Computed values

| compound | space group | expt. | method | remark | formation enthalpy [eV/atom] |
|---|---|---|---|---|---|
| MoRu2IrO8 | Pmmm | - | DFT-PBE | - | -1.19 |
| In2GaAlP4 | P-42m | - | MACE-MPA-0 (machine-learned potential) | - | -0.37 |
| Na2Ag2SeTe | P4mm | - | PET-OMat-S (machine-learned potential) | - | -0.58 |
| CrPtO2 | C2/m | - | DFT-PBEsol | - | -1.37 |
| Al3As2Sb | C222 | - | PET-OMat-S+D3(BJ) (machine-learned potential) | - | -0.27 |
| ZrAs2 (zirconium diarsenide) | Pnma | - | DFT-r2SCAN | doubtful: it includes the strain energy of another functional's geometry | -0.96 |
| VHfTaC3 | P-3m1 | - | PET-OMat-S (machine-learned potential) | - | -0.69 |
| o-hafnium dioxide | Pca2_1 | HfO2 (phase not stated): formation enthalpy -271 kcal/mol (298 K) | DFT-r2SCAN | doubtful: it includes the strain energy of another functional's geometry | -3.78 |